formula  symmetry  system  functional  result
Ga2BP3  Imm2  -  PBEsol  largest Ga–ligand distance in the first coordination shell 2.349 Å
monoclinic ordered Ga$_{0.5}$Al$_{0.5}$P  Cm, no. 8  biaxially strained by +2% in the (010) plane  PBE  largest Ga–ligand distance in the first coordination shell 2.433 Å; ε$_{⊥}$ (normal to the (010) plane) -1.032 %
InGa5P3As3  Pm  +1% uniaxial strain along [001]  PBEsol  largest Ga–ligand distance in the first coordination shell 2.471 Å; mean transverse strain ε$_{trans}$ -0.257 %
orthorhombic ordered Ga$_{0.5}$Al$_{0.5}$N  Pmn2$_{1}$, no. 31  biaxially strained by +1.6% in the (001) plane  PBE  largest Ga–ligand distance in the first coordination shell 2.001 Å; ε$_{⊥}$ (normal to the (001) plane) -0.759 %